Within r2SCAN, CaBiTiNbO₆ (space group R3) is found to have a bulk modulus of 185 GPa.
Rb3Li4Mg4H5F10 (space group Cmmm) was studied in r2SCAN+rVV10, where its bulk modulus equals 60 GPa.
Within r2SCAN, Al₂CN (space group Pm) is found to have a bulk modulus of 172 GPa.
Sn₃Ge₄Si (space group Pmn2₁) was studied in r2SCAN+rVV10, where its bulk modulus equals 63 GPa.